Simulation summary

Task: estimate the PET-MAD-S 1.6 (machine-learned potential) result for ordered In0.5Ga0.5As in Cm, monoclinic ((001) in-plane biaxial strain of -1%).
Answer: strain energy 1.932 meV per atom and mean in-plane normal stress in the tension-positive convention -1.225 GPa

Q: What does rVV10 give for ReLi2Cl6 in R-3, rhombohedral (remark: not the ground state)?
A: The heat of formation is -1.34 eV per atom.

Q: What does r²SCAN give for ordered Hf0.25Ti0.75N in Cmmm, orthorhombic?
A: The average volume per atom is 10.1 Å^3/atom.

Q: What does AM05 give for In3As2Sb in Cm (remark: doubtful: it includes the strain energy of another functional's geometry)?
A: The E_rel (reference: Cm ordering, 44% unlike pairs) is 1.113 meV per atom.